{"compound": "Li2Ta2Se3S", "space_group": "P3m1", "system": "Cl substituting for Se (site 3 of 3), substituted fraction x = 1/12", "method": "r2SCAN+D3(BJ)", "ΔE_sub [eV]": 1.3}
{"compound": "LaPt4Ag", "space_group": "F-43m", "system": "In substituting for Ag, substituted fraction x = 1/8", "method": "PET-OMAD-S (machine-learned potential)", "ΔE_sub [eV]": -1.2}